Computed values

MnCo$_2$Ge (space group Fm-3m) by PBEsol -> near-Fermi-level density of states (DOS, window half-width ≈ 0.2 eV) 0.313 states/eV per atom, mean magnitude of the group velocity on the Fermi surface 5.140 10⁵ m/s, spin polarisation near the Fermi level 96.85 %, maximum site-projected spin moment 2.993 Bohr magnetons; vs measured: ordered moment = 3.61 μB (for Mn, spin moment, neutron scattering)
(0001)-oriented Li$_3$Ag surface (space group P6$_3$/mmc), 7.0 Å thick by RPBE -> near-Fermi-level density of states (DOS, window half-width ≈ 0.2 eV) 0.522 states/eV per atom
(010)-oriented FeB-type titanium monosilicide surface (space group Pnma), 5.5 Å thick by PBE -> work function φ 4.09 eV
Hf2Co3GeSi3 (space group Amm2) by MACE-MPA-0 (machine-learned potential) -> B$_0$ 163 GPa
Mg4SiGe (space group R-3m), under +1.6% of biaxial strain in the (0001) plane ({111} on the underlying cubic axes) by HSE06 -> theoretical largest energy gap near the Fermi level 0.474 eV, theoretical HOMO-LUMO energy gap ΔE$_{HL}$ 0.474 eV
InGa$_3$Se$_4$ (space group Cm), freestanding sheet, thickness of 2 layers by r2SCAN+D3(BJ) -> theoretical direct gap E$_g$,dir 1.804 eV
(10-10)-oriented 2H-zinc(II) selenide surface, 6.9 Å thick by HSE06@PBE -> ionisation energy 6.33 eV; vs measured: ZnSe (F-43m): ionisation energy = 6.76 eV
CdCoO$_2$ (space group R-3m) by r2SCAN -> total magnetic moment per atom 0.75 μB/atom
CaF2 (space group Pnma), (010) surface, 8.9 Å film by PBEsol+D3(BJ) -> E$_{vac}$ − E$_{CBM}$ 1.12 eV
CsRbSnBrCl$_5$ (space group Imm2) by rev-vdW-DF2 -> electron effective mass 0.54 mₑ
SnGe2S3 (space group P3m1), (11-20) surface, 3.8 Å film by PBEsol -> ionisation energy 4.92 eV
half-Heusler ScAuSn (space group F-43m), yttrium at the scandium position, 25% Y-doped by HSE06 -> theoretical largest energy gap near the Fermi level 0.313 eV, theoretical HOMO-LUMO energy gap ΔE$_{HL}$ 0.313 eV
skutterudite iridium triantimonide, ruthenium at the iridium position, site fraction 1/8 by r2SCAN (remark: doubtful) -> total spin magnetic moment of the cell 0.249 Bohr magnetons, maximum site-projected spin moment 0.103 Bohr magnetons
Na$_2$Cd$_3$S$_4$ (space group P-43m), neutral sodium vacancy (site 2 of 2), 36-atom supercell, referenced to the pure elements by PET-MAD-S 1.6 (machine-learned potential) -> E$_f$ 3.65 eV
Ga$_3$P$_3$H$_2$ (space group R3m), freestanding sheet, 1-layer-thick film by r2SCAN+D3(BJ) (remark: doubtful) -> E$_{vac}$ − E$_{CBM}$ 1.91 eV
stishovite (silicon dioxide) (space group P4$_2$/mnm) by PBE -> cell parameter a 4.236 Å, cell parameter along the c axis 2.690 Å; vs measured: a = 4.18, c = 2.66 Å (stishovite, 298 K)
zinc-blende GaN (space group F-43m) by revPBE -> theoretical largest energy gap near the Fermi level 1.698 eV, theoretical HOMO-LUMO energy gap ΔE$_{HL}$ 1.698 eV; vs measured: band gap = 3.3 eV (zincblende, 0 K, direct)
Mo$_2$SeTe$_3$ (space group P3m1), arsenic at the selenium position, site fraction 1/4 by rev-vdW-DF2 -> energy of substitution 1.09 eV
HfZrO4 (space group P21), (001) surface, 5.3 Å film by PBE -> mean NN distance 1.982 Å, distance between the top and bottom atomic planes of the slab 4.597 Å, shortest nearest-neighbor distance 1.917 Å
(010)-oriented CoMnP$_2$ surface (space group Pmn2$_1$), 5.1 Å thick by PBEsol (remark: doubtful) -> near-Fermi-level density of states (DOS, window half-width ≈ 0.2 eV) 1.585 states/eV per atom
cerium oxytelluride (space group I4/mmm) by HSEsol -> maximum site-projected spin moment 0.966 Bohr magnetons
(001)-oriented TiAl$_4$ surface (space group Immm), 14.0 Å thick by LDA (remark: doubtful: it includes the strain energy of another functional's geometry) -> surface energy per unit area 1.54 J m-2
ScIn3AlGaN6 (space group Cm) by PBEsol -> volume per atom 13.7 Å³ per atom
Na3HF2 (space group C2/m), (100) surface, 10.0 Å film by PBE -> ionisation energy 4.50 eV
GeSe2 (space group I-42d), (110) surface, 8.5 Å film by PBE -> surface energy per unit area 0.40 J m-2
LuLaTe$_6$ (space group Amm2), freestanding sheet, 1-layer-thick film by MACE-MPA-0 (machine-learned potential) (remark: doubtful: it includes the strain energy of another functional's geometry) -> ΔE$_f$ -0.98 eV atom⁻¹
(11-20)-oriented InGaN$_2$ surface (space group P3m1), 10.1 Å thick by PET-OMat-S (machine-learned potential) -> surface energy per unit area 1.20 J m-2
InBP$_2$, (11-20)-oriented film, about 7 Å thick, orientation given in the ordered crystal's axes, with arsenic in place of the outermost phosphorus by PBEsol -> ionisation energy 4.94 eV
TaWS$_4$ (space group P-6m2), phosphorus at the sulfur position (next to 3 Ta), doped with 25% phosphorus and biaxially strained by +1% in the (0001) plane by PBE (remark: doubtful: the average over energy may be far from the value at the Fermi level itself, and can even change the other way) -> near-Fermi-level density of states (DOS, window half-width ≈ 0.4 eV) 0.409 states/eV per atom
BiSb$_3$Te$_6$ (space group Cm), neutral tellurium vacancy (next to 1 Bi and 2 Sb), 30-atom simulation cell by PBE+rVV10L (remark: doubtful: the average over energy may be far from the value at the Fermi level itself, and can even change the other way) -> near-Fermi-level density of states (DOS, window half-width ≈ 0.4 eV) 0.186 states/eV per atom
(100)-oriented YAgTe$_2$ surface (space group P-42$_1$m), 13.8 Å thick by r2SCAN (remark: doubtful: it includes the strain energy of another functional's geometry) -> surface energy per unit area 0.44 J m-2
Y$_2$Pt$_2$BiSb (space group R3m) by PBE (remark: doubtful) -> elastic tensor component C$_{44}$ 42.27 GPa, Poisson's ratio (Voigt–Reuss–Hill average) 0.301, polycrystalline P-wave velocity 3.867 km/s, transverse wave speed c$_T$ in a polycrystalline solid 2.063 km/s, θ$_D$ from the mean sound velocity 235.2 K